Computed values

When GaAs (space group F-43m) doped with Hf to 1.4×10²¹ cm⁻³ (6.25% substitution of Ga) (periodic array of neutral dopants, at the undoped r2SCAN lattice, no spin-orbit coupling) is calculated with TASK on r2SCAN geometries (remark: not checked against measurements), the mean energy of the lowest majority-spin Hf d level in the conduction band (above the valence band edge) is 2.78 eV, the bottom of the lowest majority-spin Hf d level in the conduction band (above the valence band edge) is 2.47 eV, the top of the lowest majority-spin Hf d level in the conduction band (above the valence band edge) is 2.98 eV, the filling of the lowest majority-spin Hf d level in the conduction band is 0.0 % and the share on Hf of the lowest majority-spin Hf d level in the conduction band is 33 %.